formula, space group, system, functional, remark, surface energy [J/m2]
NiCuSb2, P-3m1, "(01-12) surface, no spin", DFT (r2SCAN), -, 0.8
tetragonal MnSi₂(101) surface, I4/mmm, -, DFT-PBEsol, -, 1.6
tetragonal Al₂GeSe(102) surface, I-42d, -, r2SCAN+rVV10, -, 0.9
cubic ScPt₇(110) surface, Fm-3m, -, DFT (r2SCAN), -, 1.9
triclinic RhZr₂₄O₄₇(10-2) surface, P1, -, DFT-PBEsol, -, 1.3
triclinic Cu₁₃O₇(001) surface, P-1, -, r2SCAN+U+rVV10, -, 0.7
tetragonal FeGa₂(101) surface, P4/mmm, -, DFT (r2SCAN), -, 1.6
orthorhombic ordered Hf₀.₅Ti₁.₅N(102) surface, Amm2, -, r2SCAN+rVV10, -, 2.6
monoclinic Co₅Pt₄Ga₃(10-1) surface, C2/m, -, DFT (r2SCAN), -, 1.5
hexagonal LiSr₄SbS₃(10-13) surface, P6₃/mmc, -, r2SCAN+rVV10, may be polar, 0.9
monoclinic ordered Hf₀.₅Ti₀.₅O₂(011) surface, P2/c, -, DFT (r2SCAN), -, 1.4
monoclinic ErNi₂B₂(110) surface, C2/c, spin-unpolarized, DFT (r2SCAN), -, 2.1
orthorhombic K₂AuAs(100) surface, Cmcm, -, DFT (r2SCAN), -, 0.3
cubic MnIr₄Ga₃(211) surface, Im-3m, -, DFT (r2SCAN), -, 2.0
trigonal TiNb₂Co₂NiSi₃(0001) surface, P3m1, spin-unpolarized, DFT (r2SCAN), may be polar, 2.4
tetragonal Ti₄Re₃Pd(100) surface, P4/mmm, -, DFT (r2SCAN), -, 2.7